cubic BiTe (#216) by optB86b-vdW (remark: doubtful: it includes the strain energy of another functional's geometry) → energy difference ΔE vs. the rock salt (B1) structure 350.3 meV/atom
hexagonal ZnSe (#194) by WC (remark: doubtful: it includes the strain energy of another functional's geometry) → energy difference ΔE vs. the rock salt (B1) structure -10.07 meV/atom